Compound, System, Functional, E_strain [meV per atom], Mean normal membrane stress (tension positive) [N/m]
InGaS2, "isolated sheet, strained -1% along both in-plane axes", MACE-MPA-0 (machine-learned potential), 1.637, -0.840